## CsCuF6 [Pnnm]
r2SCAN meta-GGA results
energy of formation: -1.7 eV/atom

## CaMnGa₂Ge [P4/nmm, No. 129]
r2SCAN meta-GGA results
energy of formation: -0.5 eV/atom

## Sr₂PdH₄ [Pnma, No. 62]
r2SCANh results
energy of formation: -0.7 eV/atom

## ZrNi₂Al₃ [P6/mmm, No. 191]
DFT (PBE) results
energy of formation: -0.6 eV/atom

## Rb4N5(N3)Br2 [Amm2]
r2SCAN+rVV10 results
energy of formation: -0.6 eV/atom

## cubic LaH₂
r2SCAN meta-GGA results
energy of formation: -0.7 eV/atom
expt.: formation enthalpy -48.3 kcal/mol (298 K)

## RbMnF₄ [P2₁/c, No. 14]
DFT (PBE) results
energy of formation: -2.6 eV/atom

## LuO(IO₃) [P2₁, No. 4]
HSE06 hybrid DFT results
energy of formation: -1.6 eV/atom

## TaVMn [Imma, No. 74]
r2SCAN meta-GGA results
energy of formation: -0.2 eV/atom

## Ag₂ZnIn₂S₅ [Cm, No. 8]
r2SCAN meta-GGA results
energy of formation: -0.6 eV/atom

## Sr₂Mn₂BiAs₃ [Pmmn, No. 59]
r2SCAN meta-GGA results
energy of formation: -0.9 eV/atom

## CuCoF6 [P-1]
r2SCAN+U results
energy of formation: -1.9 eV/atom